Computed values

hybrid DFT (HSE06) run on rhombohedral Sn2BaSb2 in R-3m finished: calculated Eg^SOC = 0.07 eV